First-principles data

Q: What does PBEsol on rescaled r2SCAN geometries give for a freestanding 1.02 nm thick membrane with (100) surface orientation, made of scandium trialuminide (Pm-3m) (5-atomic-layer slab, Al termination on both surfaces, ordered O overlayer adsorbed on the upper one at a coverage of 6 atoms/nm², 300 K, current ∥ [011]) (remark: not checked against measurements)?
A: The ballistic electrical conductance per unit transverse length is 5.76 G₀/nm, the ballistic conductance per unit area is 0.438 ×10¹⁵ S/m², the ballistic conductance per unit area relative to bulk is 0.760, the relative conductivity σ/σ_bulk (constant-τ approximation, same τ for both) is 0.641 and the ballistic conductance relative to the clean film along the same crystal direction is 0.845.

Task: estimate the r2SCAN meta-GGA result for a freestanding 3.07 nm thick membrane with (111) surface orientation, made of cobalt disilicide (Fm-3m) (30-atomic-layer slab, both surfaces Si-terminated, unrelaxed spacing of 0.77 Å to the subsurface Co layer, T = 300 K, transport along [10-1]) (remark: not checked against measurements).
Answer: ballistic-limit G/W (chemical potential shift Δμ = -0.2 eV) 31.2 G₀/nm, ballistic-limit G/W (chemical potential shift Δμ = -0.1 eV) 30.4 G₀/nm, ballistic-limit G/W (chemical potential shift Δμ = +0.1 eV) 28.8 G₀/nm and ballistic-limit G/W (chemical potential shift Δμ = +0.2 eV) 26.6 G₀/nm

Task: estimate the RPBE on rescaled r2SCAN geometries result for a freestanding 1.04 nm thick membrane with (100) surface orientation, made of ruthenium aluminide (Pm-3m) (7-atomic-layer slab, Al termination on both surfaces, ordered O overlayer adsorbed on the upper one at a coverage of 5.6 atoms/nm², 300 K, current ∥ [010]) (remark: not checked against measurements).
Answer: ballistic-limit G/W (chemical potential shift Δμ = -0.2 eV) 10.6 G₀/nm, ballistic-limit G/W (chemical potential shift Δμ = -0.1 eV) 9.43 G₀/nm, ballistic-limit G/W (chemical potential shift Δμ = +0.1 eV) 8.04 G₀/nm and ballistic-limit G/W (chemical potential shift Δμ = +0.2 eV) 7.38 G₀/nm

Task: estimate the r2SCAN meta-GGA result for a freestanding 0.67 nm thick membrane with (110) surface orientation, made of rhodium (Fm-3m) (5 atomic layers thick, top surface covered by an ordered oxygen overlayer at 9.8 atoms nm⁻², T = 300 K, current ∥ [001]) (remark: not checked against measurements; magnetic here, unlike the bulk, perhaps spuriously; functionals differ widely on its moments).
Answer: ballistic-limit G/W (chemical potential shift Δμ = -0.2 eV) 7.52 G₀/nm, ballistic-limit G/W (chemical potential shift Δμ = -0.1 eV) 7.49 G₀/nm, ballistic-limit G/W (chemical potential shift Δμ = +0.1 eV) 8.45 G₀/nm and ballistic-limit G/W (chemical potential shift Δμ = +0.2 eV) 8.90 G₀/nm

Task: estimate the PBEsol + non-self-consistent spin-orbit coupling on rescaled r2SCAN geometries result for a free-standing 1.08 nm thick (0001) film of Os (P63/mmc) (5 atomic layers, 300 K, current along [11-20]) (remark: not checked against measurements).
Answer: ballistic-limit G/W (chemical potential shift Δμ = -0.2 eV) 18.5 G₀/nm, ballistic-limit G/W (chemical potential shift Δμ = -0.1 eV) 19.5 G₀/nm, ballistic-limit G/W (chemical potential shift Δμ = +0.1 eV) 21.6 G₀/nm and ballistic-limit G/W (chemical potential shift Δμ = +0.2 eV) 21.6 G₀/nm

Q: What does r2SCAN meta-GGA give for a freestanding 1.17 nm thick membrane with (001) surface orientation, made of molybdenum disilicide (I4/mmm) (9-atomic-layer slab, both surfaces Si-terminated, unrelaxed spacing of 1.29 Å to the subsurface Mo layer, ordered Cl adlayer (9.7 atoms/nm²) on the top surface, T = 300 K, transport along [010]) (remark: not checked against measurements; the adsorbed atoms are so close that they probably repel and overlap)?
A: The ballistic electrical conductance per unit transverse length is 5.21 G₀/nm, the ballistic conductance per unit area is 0.344 ×10¹⁵ S/m², the ballistic conductance per unit area relative to bulk is 3.18, the relative conductivity σ/σ_bulk (constant-τ approximation, same τ for both) is 2.37 and the ballistic conductance relative to the clean film along the same crystal direction is 1.54.

Task: estimate the RPBE on rescaled r2SCAN geometries result for a freestanding 0.7 nm thick membrane with (110) surface orientation, made of titanium aluminide (P4/mmm) (indices of the four-atom cell, 5 atomic layers, both faces Al-terminated, 300 K, current along [001]) (remark: not checked against measurements; functionals differ widely on its moments).
Answer: ballistic electrical conductance per unit transverse length 5.47 G₀/nm, ballistic conductance per unit area 0.597 ×10¹⁵ S/m², ballistic conductance per unit area relative to bulk 0.834, relative conductivity σ/σ_bulk (constant-τ approximation, same τ for both) 0.620 and majority-spin fraction of the ballistic conductance 53 %

Task: estimate the RPBE on rescaled r2SCAN geometries result for a freestanding 3.13 nm thick membrane with (100) surface orientation, made of rhodium aluminide (Pm-3m) (21 atomic layers thick, Al-terminated top and bottom, current in the [010] direction at 300 K) (remark: not checked against measurements).
Answer: ballistic-limit G/W (chemical potential shift Δμ = -0.2 eV) 18.7 G₀/nm, ballistic-limit G/W (chemical potential shift Δμ = -0.1 eV) 20.1 G₀/nm, ballistic-limit G/W (chemical potential shift Δμ = +0.1 eV) 24.8 G₀/nm and ballistic-limit G/W (chemical potential shift Δμ = +0.2 eV) 27.9 G₀/nm

Task: estimate the r2SCAN meta-GGA result for a free-standing 1.88 nm thick (0001) film of TaN (P-6m2) (13 atomic layers, both faces Ta-terminated, 300 K, current along [1-100]) (remark: not checked against measurements; magnetic here, unlike the bulk, perhaps spuriously; functionals differ widely on its moments; another spin state competes).
Answer: ballistic electrical conductance per unit transverse length 6.50 G₀/nm, ballistic conductance per unit area 0.268 ×10¹⁵ S/m², ballistic conductance per unit area relative to bulk 7.50, relative conductivity σ/σ_bulk (constant-τ approximation, same τ for both) 7.64 and majority-spin fraction of the ballistic conductance 19 %

Q: What does PBEsol on rescaled r2SCAN geometries give for a freestanding 1.86 nm thick membrane with (111) surface orientation, made of nickel disilicide (Fm-3m) (18-atomic-layer slab, both surfaces Si-terminated, unrelaxed spacing of 0.78 Å to the subsurface Ni layer, T = 300 K, transport along [10-1]) (remark: not checked against measurements)?
A: The ballistic electrical conductance per unit transverse length is 12.5 G₀/nm, the ballistic conductance per unit area is 0.517 ×10¹⁵ S/m², the ballistic conductance per unit area relative to bulk is 0.886 and the relative conductivity σ/σ_bulk (constant-τ approximation, same τ for both) is 0.649.

Q: What does PBEsol + non-self-consistent spin-orbit coupling on rescaled r2SCAN geometries give for a freestanding 1.75 nm thick membrane with (0001) surface orientation, made of molybdenum phosphide (P-6m2) (11-atomic-layer slab, Mo termination on both surfaces, ordered N overlayer adsorbed on the upper one at a coverage of 5.5 atoms/nm², 300 K, current ∥ [11-20]) (remark: not checked against measurements)?
A: The ballistic electrical conductance per unit transverse length is 10.5 G₀/nm, the ballistic conductance per unit area is 0.466 ×10¹⁵ S/m², the ballistic conductance per unit area relative to bulk is 0.743, the relative conductivity σ/σ_bulk (constant-τ approximation, same τ for both) is 0.397 and the ballistic conductance relative to the clean film along the same crystal direction is 0.760.

Task: estimate the PBEsol + non-self-consistent spin-orbit coupling on rescaled r2SCAN geometries result for a freestanding 1.15 nm thick membrane with (111) surface orientation, made of niobium (Im-3m) (12-layer slab at 300 K, current in the [1-21] direction) (remark: not checked against measurements; functionals differ widely on its moments).
Answer: ballistic electrical conductance per unit transverse length 8.04 G₀/nm, ballistic conductance per unit area 0.548 ×10¹⁵ S/m², ballistic conductance per unit area relative to bulk 0.285 and relative conductivity σ/σ_bulk (constant-τ approximation, same τ for both) 0.109

Task: estimate the PBEsol on rescaled r2SCAN geometries result for a freestanding 0.64 nm thick membrane with (0001) surface orientation, made of ruthenium (P63/mmc) (3 atomic layers thick, top surface covered by an ordered fluorine overlayer at 7.9 atoms nm⁻², T = 300 K, current ∥ [1-100]) (remark: not checked against measurements).
Answer: ballistic electrical conductance per unit transverse length 12.0 G₀/nm, ballistic conductance per unit area 1.46 ×10¹⁵ S/m², ballistic conductance per unit area relative to bulk 1.03, relative conductivity σ/σ_bulk (constant-τ approximation, same τ for both) 0.905 and ballistic conductance relative to the clean film along the same crystal direction 0.899

Q: What does PBEsol + non-self-consistent spin-orbit coupling on rescaled r2SCAN geometries give for a freestanding 0.66 nm thick membrane with (112) surface orientation, made of niobium phosphide (I41md) (asymmetric slab of 6 atomic layers, Nb-terminated top surface, T = 300 K, transport along [11-1]) (remark: not checked against measurements; functionals differ widely on its moments)?
A: The ballistic-limit G/W (chemical potential shift Δμ = -0.2 eV) is 3.14 G₀/nm, the ballistic-limit G/W (chemical potential shift Δμ = -0.1 eV) is 3.79 G₀/nm, the ballistic-limit G/W (chemical potential shift Δμ = +0.1 eV) is 2.82 G₀/nm and the ballistic-limit G/W (chemical potential shift Δμ = +0.2 eV) is 2.98 G₀/nm.

Task: estimate the RPBE on rescaled r2SCAN geometries result for a freestanding 3.04 nm thick membrane with (110) surface orientation, made of nickel monoaluminide (Pm-3m) (15-layer slab at 300 K, current in the [001] direction) (remark: not checked against measurements).
Answer: ballistic electrical conductance per unit transverse length 37.0 G₀/nm, ballistic conductance per unit area 0.926 ×10¹⁵ S/m², ballistic conductance per unit area relative to bulk 0.959 and relative conductivity σ/σ_bulk (constant-τ approximation, same τ for both) 0.845

Task: estimate the RPBE on rescaled r2SCAN geometries result for a freestanding 0.92 nm thick membrane with (100) surface orientation, made of zirconium nitride (Fm-3m) (4-layer slab at 300 K, current in the [011] direction) (remark: not checked against measurements).
Answer: ballistic-limit G/W (chemical potential shift Δμ = -0.2 eV) 10.9 G₀/nm, ballistic-limit G/W (chemical potential shift Δμ = -0.1 eV) 12.0 G₀/nm, ballistic-limit G/W (chemical potential shift Δμ = +0.1 eV) 13.3 G₀/nm and ballistic-limit G/W (chemical potential shift Δμ = +0.2 eV) 14.3 G₀/nm

Task: estimate the r2SCAN meta-GGA result for a freestanding 4.04 nm thick membrane with (100) surface orientation, made of iridium (Fm-3m) (21-layer slab at 300 K, current in the [001] direction) (remark: not checked against measurements; a lower magnetic state may have been missed).
Answer: ballistic-limit G/W (chemical potential shift Δμ = -0.2 eV) 87.6 G₀/nm, ballistic-limit G/W (chemical potential shift Δμ = -0.1 eV) 88.5 G₀/nm, ballistic-limit G/W (chemical potential shift Δμ = +0.1 eV) 92.9 G₀/nm and ballistic-limit G/W (chemical potential shift Δμ = +0.2 eV) 94.5 G₀/nm

Task: estimate the r2SCAN meta-GGA result for a free-standing 0.64 nm thick (001) film of TiSi2 (Fddd) (with a the shortest axis and c the longest, 3 atomic layers, with 5.1 N atoms/nm² adsorbed in an ordered layer on the top face, 300 K, current along [100]) (remark: not checked against measurements).
Answer: ballistic electrical conductance per unit transverse length 2.99 G₀/nm, ballistic conductance per unit area 0.362 ×10¹⁵ S/m², ballistic conductance per unit area relative to bulk 0.541, relative conductivity σ/σ_bulk (constant-τ approximation, same τ for both) 0.318 and ballistic conductance relative to the clean film along the same crystal direction 0.589

Task: estimate the PBEsol on rescaled r2SCAN geometries result for a free-standing 0.76 nm thick (10-10) film of WC (P-6m2) (6 atomic layers, unlike faces with the top one C-terminated, 300 K, current along [0001]) (remark: not checked against measurements; a lower magnetic state may have been missed; functionals differ widely on its moments).
Answer: ballistic electrical conductance per unit transverse length 10.0 G₀/nm, ballistic conductance per unit area 1.03 ×10¹⁵ S/m², ballistic conductance per unit area relative to bulk 4.20 and relative conductivity σ/σ_bulk (constant-τ approximation, same τ for both) 2.88

Q: What does r2SCAN meta-GGA give for a freestanding 0.46 nm thick membrane with (112) surface orientation, made of titanium trialuminide (I4/mmm) (D022 structure, 2 atomic layers, 300 K, current along [1-10]) (remark: not checked against measurements; magnetic here, unlike the bulk, perhaps spuriously; functionals differ widely on its moments)?
A: The ballistic electrical conductance per unit transverse length is 1.95 G₀/nm, the ballistic conductance per unit area is 0.330 ×10¹⁵ S/m², the ballistic conductance per unit area relative to bulk is 0.669, the relative conductivity σ/σ_bulk (constant-τ approximation, same τ for both) is 0.417 and the fraction of the ballistic conductance carried by the more conductive spin channel is 50 %.

Q: What does PBEsol on rescaled r2SCAN geometries give for a freestanding 1.18 nm thick membrane with (001) surface orientation, made of niobium arsenide (I41md) (asymmetric slab of 8 atomic layers, ordered O adlayer (8.3 atoms/nm²) on the Nb-terminated top surface, 300 K, transport along the lower-conductivity in-plane <100> direction) (remark: not checked against measurements)?
A: The ballistic-limit G/W (chemical potential shift Δμ = -0.2 eV) is 6.43 G₀/nm, the ballistic-limit G/W (chemical potential shift Δμ = -0.1 eV) is 6.10 G₀/nm, the ballistic-limit G/W (chemical potential shift Δμ = +0.1 eV) is 3.94 G₀/nm and the ballistic-limit G/W (chemical potential shift Δμ = +0.2 eV) is 3.83 G₀/nm.

Task: estimate the r2SCAN meta-GGA result for a freestanding 0.54 nm thick membrane with (010) surface orientation, made of platinum silicide (Pnma) (3-layer slab at 300 K, current in the [100] direction) (remark: not checked against measurements).
Answer: ballistic-limit G/W (chemical potential shift Δμ = -0.2 eV) 4.79 G₀/nm, ballistic-limit G/W (chemical potential shift Δμ = -0.1 eV) 4.13 G₀/nm, ballistic-limit G/W (chemical potential shift Δμ = +0.1 eV) 3.57 G₀/nm and ballistic-limit G/W (chemical potential shift Δμ = +0.2 eV) 3.68 G₀/nm

Task: estimate the PBEsol on rescaled r2SCAN geometries result for a freestanding 2.27 nm thick membrane with (111) surface orientation, made of copper (Fm-3m) (11-layer slab at 300 K, current in the [10-1] direction) (remark: not checked against measurements).
Answer: ballistic electrical conductance per unit transverse length 34.8 G₀/nm, ballistic conductance per unit area 1.19 ×10¹⁵ S/m², ballistic conductance per unit area relative to bulk 1.01 and relative conductivity σ/σ_bulk (constant-τ approximation, same τ for both) 0.946

Task: estimate the PBEsol + non-self-consistent spin-orbit coupling on rescaled r2SCAN geometries result for a freestanding 3.94 nm thick membrane with (100) surface orientation, made of molybdenum (Im-3m) (25-layer slab at 300 K, current in the [001] direction) (remark: not checked against measurements).
Answer: ballistic electrical conductance per unit transverse length 40.7 G₀/nm, ballistic conductance per unit area 0.805 ×10¹⁵ S/m², ballistic conductance per unit area relative to bulk 0.622 and relative conductivity σ/σ_bulk (constant-τ approximation, same τ for both) 0.427

Task: estimate the RPBE on rescaled r2SCAN geometries result for a free-standing 1.98 nm thick (110) film of CuAl2 (I4/mcm) (19 atomic layers, both faces Al-terminated and cut 0.77 Å above the next Cu layer, 300 K, current along [001]) (remark: not checked against measurements).
Answer: ballistic electrical conductance per unit transverse length 26.8 G₀/nm, ballistic conductance per unit area 1.03 ×10¹⁵ S/m², ballistic conductance per unit area relative to bulk 0.912 and relative conductivity σ/σ_bulk (constant-τ approximation, same τ for both) 0.800

Task: estimate the PBEsol + non-self-consistent spin-orbit coupling on rescaled r2SCAN geometries result for a freestanding 0.83 nm thick membrane with (100) surface orientation, made of iridium monosilicide (Pnma) (9-atomic-layer slab, both surfaces Si-terminated, unrelaxed spacing of 1.00 Å to the subsurface Ir layer, T = 300 K, transport along [010]) (remark: not checked against measurements).
Answer: ballistic-limit G/W (chemical potential shift Δμ = -0.2 eV) 5.13 G₀/nm, ballistic-limit G/W (chemical potential shift Δμ = -0.1 eV) 4.81 G₀/nm, ballistic-limit G/W (chemical potential shift Δμ = +0.1 eV) 4.95 G₀/nm and ballistic-limit G/W (chemical potential shift Δμ = +0.2 eV) 6.00 G₀/nm

Task: estimate the PBEsol + non-self-consistent spin-orbit coupling on rescaled r2SCAN geometries result for a free-standing 0.71 nm thick (111) film of Ag (Fm-3m) (3 atomic layers, 300 K, current along [10-1]) (remark: not checked against measurements).
Answer: ballistic electrical conductance per unit transverse length 8.82 G₀/nm, ballistic conductance per unit area 0.974 ×10¹⁵ S/m², ballistic conductance per unit area relative to bulk 1.05 and relative conductivity σ/σ_bulk (constant-τ approximation, same τ for both) 1.00

Q: What does r2SCAN meta-GGA give for a freestanding 0.4 nm thick membrane with (010) surface orientation, made of Ru2Si (Pnma) (2-layer slab at 300 K, current in the [100] direction) (remark: not checked against measurements; very sensitive to the Fermi level)?
A: The ballistic electrical conductance per unit transverse length is 1.79 G₀/nm, the ballistic conductance per unit area is 0.347 ×10¹⁵ S/m², the ballistic conductance per unit area relative to bulk is 0.692 and the relative conductivity σ/σ_bulk (constant-τ approximation, same τ for both) is 0.836.

Q: What does RPBE on rescaled r2SCAN geometries give for a freestanding 0.64 nm thick membrane with (110) surface orientation, made of IrAl (Pm-3m) (3 atomic layers thick, top surface covered by an ordered oxygen overlayer at 7.9 atoms nm⁻², T = 300 K, current ∥ [1-10]) (remark: not checked against measurements)?
A: The ballistic electrical conductance per unit transverse length is 3.86 G₀/nm, the ballistic conductance per unit area is 0.465 ×10¹⁵ S/m², the ballistic conductance per unit area relative to bulk is 1.45, the relative conductivity σ/σ_bulk (constant-τ approximation, same τ for both) is 0.600 and the ballistic conductance relative to the clean film along the same crystal direction is 0.543.

Task: estimate the r2SCAN meta-GGA result for a free-standing 0.92 nm thick (111) film of Al (Fm-3m) (4 atomic layers, 300 K, current along [1-21]) (remark: not checked against measurements).
Answer: ballistic-limit G/W (chemical potential shift Δμ = -0.2 eV) 16.3 G₀/nm, ballistic-limit G/W (chemical potential shift Δμ = -0.1 eV) 16.3 G₀/nm, ballistic-limit G/W (chemical potential shift Δμ = +0.1 eV) 16.6 G₀/nm and ballistic-limit G/W (chemical potential shift Δμ = +0.2 eV) 16.9 G₀/nm

Task: estimate the RPBE on rescaled r2SCAN geometries result for a free-standing 0.43 nm thick (100) film of Mo3Si (Pm-3n) (3 atomic layers, both faces Mo/Si-terminated, 300 K, current along the more conductive in-plane <100> axis) (remark: not checked against measurements).
Answer: ballistic-limit G/W (chemical potential shift Δμ = -0.2 eV) 5.43 G₀/nm, ballistic-limit G/W (chemical potential shift Δμ = -0.1 eV) 5.48 G₀/nm, ballistic-limit G/W (chemical potential shift Δμ = +0.1 eV) 5.15 G₀/nm and ballistic-limit G/W (chemical potential shift Δμ = +0.2 eV) 5.34 G₀/nm

Task: estimate the r2SCAN meta-GGA result for a freestanding 2.41 nm thick membrane with (100) surface orientation, made of cobalt monosilicide (P213) (44 atomic layers, both surfaces Co/Si-terminated and cut 0.87 Å above the next Co/Si plane, T = 300 K, transport along the lower-conductivity in-plane <100> direction) (remark: not checked against measurements; magnetic here, unlike the bulk, perhaps spuriously; functionals differ widely on its moments).
Answer: ballistic-limit G/W (chemical potential shift Δμ = -0.2 eV) 6.04 G₀/nm, ballistic-limit G/W (chemical potential shift Δμ = -0.1 eV) 4.09 G₀/nm, ballistic-limit G/W (chemical potential shift Δμ = +0.1 eV) 4.21 G₀/nm and ballistic-limit G/W (chemical potential shift Δμ = +0.2 eV) 4.81 G₀/nm